Simulation summary

When HfCl4 adsorbed on amorphous SiO2 with 4.1 Si-CH3 per nm² (1.45 nm² cell) is calculated with r²SCAN+rVV10 (remark: not checked against measurements; one patch of a glass that a learned potential made; the slab may have a lower form), the molecular adsorption energy (negative if bound) is -0.93 eV.
When tetrakis(tert-butoxo)hafnium adsorbed on amorphous Al2O3 with 7.2×10¹⁴ OH/cm² (cell footprint 2.22 nm²) is calculated with ωB97M-V//r²SCAN+rVV10 (remark: not checked against measurements; includes a surface proton's move; one patch of a glass that a learned potential made; the slab has a lower form), the molecular adsorption energy (negative if bound) is -2.41 eV.
When bis(ethylcyclopentadienyl)ruthenium adsorbed on a full inhibitor layer of 1,3-dimethylimidazol-2-ylidene (bound by IMe → C5H7N2* + ½ H2; 3.4 per nm²), less one molecule per cell, on bare (111) face of copper (cell footprint 1.48 nm²) is calculated with rev-vdW-DF2//r²SCAN+rVV10 (remark: not checked against measurements), the molecular adsorption energy (negative if bound) is -0.73 eV.
When tetrakis(dimethylamido)molybdenum adsorbed on a full inhibitor layer of butanethiol (bound by BuSH → C4H9S* + ½ H2; 5.6 per nm²), less one molecule per cell, on clean (100) surface of TiN (cell footprint 1.78 nm²) is calculated with r²SCAN+rVV10 (remark: not checked against measurements; its electronic state is in doubt; the reference layer relaxed to a lower form), the molecular adsorption energy (negative if bound) is -0.67 eV.
When bis(2,4-dimethylpentadienyl)ruthenium adsorbed on hydroxylated ZrO2(-111) in the monoclinic phase, with 4.5 bridging OH/nm² (cell footprint 1.33 nm²) is calculated with optB88-vdW//r²SCAN+rVV10 (remark: not checked against measurements), the molecular adsorption energy (negative if bound) is -1.16 eV.
When tricarbonyl(1,3-cyclohexadiene)ruthenium adsorbed on a full inhibitor layer of bis(dimethylamino)dimethylsilane (bound by SiMe2(NMe2)2 → SiC6H17N2* + ½ H2; 1.9 per nm²), less one molecule per cell, on bare (0001) face of ruthenium (cell footprint 1.57 nm²) is calculated with rev-vdW-DF2//r²SCAN+rVV10 (remark: not checked against measurements), the molecular adsorption energy (negative if bound) is -3.21 eV.
We ran HSE06-D3(BJ)//r²SCAN+rVV10 on (2,4-dimethylpentadienyl)(ethylcyclopentadienyl)ruthenium adsorbed on beta-Si3N4 (0001) with 6.0 OH and 6.0 NH groups per nm² (cell footprint 1.50 nm²) (remark: not checked against measurements; the slab has a lower form) and found that its molecular adsorption energy (negative if bound) is -1.06 eV.
We ran ωB97M-V//r²SCAN+rVV10 on H2O adsorbed on a full inhibitor layer of pyrrole (bound by pyrrole + OH* → C4H4N* + H2O; 3.3 per nm²) on amorphous HfO2 with 6.7×10¹⁴ OH/cm² (cell footprint 1.19 nm²) (remark: r2SCAN+rVV10 missed its lab check on layers' densities and losses; one patch of a glass that a learned potential made) and found that its molecular adsorption energy (negative if bound) is -1.11 eV.
When dimethylbis(methylcyclopentadienyl)hafnium adsorbed on a full inhibitor layer of aniline (bound by aniline → C6H6N* + ½ H2; 2.0 per nm²) on bare (110) face of tungsten (cell footprint 1.48 nm²) is calculated with rev-vdW-DF2//r²SCAN+rVV10 (remark: not checked against measurements), the molecular adsorption energy (negative if bound) is -0.93 eV.
We ran rev-vdW-DF2//r²SCAN+rVV10 on bis(diethylamino)silane adsorbed on a full inhibitor layer of butanethiol (bound by BuSH → C4H9S* + ½ H2; 5.9 per nm²) on bare Mo(110) (1.54 nm² cell) (remark: not checked against measurements) and found that its molecular adsorption energy (negative if bound) is -0.46 eV.